Calculated properties

Compound  System  Functional  Remark  Result
bare Mo(110)  reaction [C4H9S]* + Mo(PhEt)2 → [C4H9S]Mo(PhEt)* + PhEt (Mo(PhEt)2 = bis(ethylbenzene)molybdenum) at a full inhibitor layer of butanethiol (bound by BuSH → C4H9S* + ½ H2; 5.9 per nm²), 1.54 nm² cell  optB88-vdW//r2SCAN+rVV10  not checked against measurements; a structure isn't fully relaxed; from a constrained structure, not a true saddle; its electronic state is in doubt  transition-state energy (relative to the separated reactants) 7.52 eV
the reaction HMe-amd* → Me-amd* + H* on Si-terminated NiSi2(111)  HMe-amd: N,N'-dimethylacetamidine, Me-amd: N,N'-dimethylacetamidinate  r2SCAN+rVV10//rev-vdW-DF2  the same calculation in rev-vdW-DF2 missed its lab check  activation barrier from the adsorbed reactant 0.79 eV; energy of the transition state relative to the gas-phase reactant -0.84 eV
Co solute at the Cu Σ5(310)[001] STGB (fcc)  substituting for Cu, 4.95 solute atoms per nm²  r2SCAN meta-GGA  -  shortest Co-Cu distance 2.58 Å; Bader charge of the Co solute 0.33 e; expansion normal to the boundary, relative to the clean one 0.02 Å; magnetic moment of the Co solute 1.97 μB
amorphous InGaZnO4 quenched at 270 K/ps  O atom (neighbours Ga at 1.87 Å (which has 5 O), In at 2.05 Å (5 O), In at 2.14 Å (6 O); 1.94 Å from the defect) at an O vacancy (charge +2; the missing O was bonded to 3 In; nearest metals In at 2.3 Å, In at 2.5 Å, In at 2.7 Å, In at 3.2 Å and Ga at 3.5 Å)  r2SCAN with half a core hole  such values missed their lab check; a learned potential made the glass  shift of the onset of the O K-edge absorption (relative to the same atom without the defect) -1.53 eV; shift of the centroid of the O K-edge absorption (relative to the same atom without the defect) 0.04 eV
pseudomorphic Pd film on Mg(0001)  -  r2SCAN+rVV10  this method missed its lab check on wetting; this method wrongly makes the bulk metal magnetic  energy per atom to add monolayer 1 from the unstrained bulk metal (negative if it wets) -0.02 eV; energy per atom to add monolayer 2 from the unstrained bulk metal 0.66 eV; energy per atom to add monolayer 3 from the unstrained bulk metal 0.26 eV; change in surface energy from the first monolayer, against the bulk metal -0.05 J/m²
Si-doped monoclinic Hf0.5Zr0.5O2 (P21/c) with 6.25% of cation sites substituted  clamped to the polar phase's (001) plane at +3% biaxial strain, in its own lowest orientation, one quasi-random Hf15Zr15Si2O64 cell  r2SCAN+rVV10  -  density 7.517 g/cm³; effective polar phonon frequency 342 cm-1
YF3(010) surface  reaction Y(CH3)2* + F* + Al(CH3)3(g) → Y(CH3)3* + AlF(CH3)2(g) at a top Y atom (originally bonded to 8 F), 1.66 nm² cell  ωB97M-V//r2SCAN+rVV10  not checked against measurements  reaction energy of the ligand's uptake 1.70 eV
bare Ru(0001)  reaction SiMe2(nBu)(NMe2) → SiMe2(nBu)* + NMe2* (SiMe2(nBu)(NMe2) = butyl(dimethylamino)dimethylsilane), 1.01 nm² cell  RPBE//r2SCAN+rVV10  r2SCAN+rVV10 missed its lab check on barriers; a lower path may exist; crowded by its periodic images  activation barrier (from the adsorbed state) 1.38 eV; transition-state energy (relative to the separated reactants) 2.36 eV